DD-PBE0 on HSE06 geometries predicts that Li on Ga's site next to Sn on Ga's site in beta-Ga2O3 (C2/m) (charge 0, spin 1/2, on the Ga site with 6 O at a mean 2.00 Å and the Ga site with 6 O at a mean 2.00 Å, about C1 symmetry, nucleus: Ga with 6 O at 1.93 to 2.05 Å, 2.05 Å from the atom with the most spin) has an e²qQ/h for ⁶⁹Ga of 20.0 MHz and a N↑ − N↓ in the atom's Voronoi cell of -0.006 electrons.
PBEsol on HSE06 geometries gives Ru_Ga in wurtzite GaN (P63mc) (charge +2, spin 1/2, about Cs symmetry, nucleus: Ga with 4 N at 1.92 to 2.02 Å, 3.24 Å from the atom with the most spin, mean of 2 alike) an e²qQ/h for ⁶⁹Ga of 26.3 MHz and a N↑ − N↓ in the atom's Voronoi cell of 0.004 electrons.